First-principles data

Task: estimate the optB86b-vdW on r²SCAN geometries result for V migration by the interstitial mechanism in RuSi (space group Pm-3m) (remark: not checked against measurements).
Answer: relative energy of the true interstitial configuration, referenced to the most stable configuration with the atom on a host site 0.08 eV